First-principles data

YHfNi in P4/nmm, No. 129, neutral yttrium interstitial, 24-atom cell
functional: HSE06
near-Fermi-level density of states (DOS, window half-width ≈ 0.4 eV): 0.541 states/eV per atom

Mo₂Ru₅ in R3̄m, No. 166
functional: PBEsol
near-Fermi-level density of states (DOS, window half-width ≈ 0.4 eV): 1.113 states/eV per atom

Zr₆SnBi₂ in P31m, No. 157, neutral zirconium vacancy defect (4-fold site), 27-atom cell
functional: HSE06
near-Fermi-level density of states (DOS, window half-width ≈ 0.4 eV): 0.471 states/eV per atom

Zr₃TiTe₈ in C2/m, No. 12
functional: LDA
near-Fermi-level density of states (DOS, window half-width ≈ 0.4 eV): 0.381 states/eV per atom

quadruple perovskite SrFe4Cu3O12 in Im-3
functional: PBEsol
near-Fermi-level density of states (DOS, window half-width ≈ 0.4 eV): 0.522 states/eV per atom
DOS spin polarization near EF: -18.17 %
largest local magnetic moment (spin contribution): 2.098 μB

Cu₃AsS₄ in P4̄3m, No. 215, tungsten at the copper position, 1 in 12
functional: r²SCAN+SOC
near-Fermi-level density of states (DOS, window half-width ≈ 0.4 eV): 0.315 states/eV per atom

Au7InSn2Sb2 in Fmmm
functional: rev-vdW-DF2
near-Fermi-level density of states (DOS, window half-width ≈ 0.4 eV): 0.440 states/eV per atom

Si5C in Cm
functional: N12
near-Fermi-level density of states (DOS, window half-width ≈ 0.4 eV): 0.068 states/eV per atom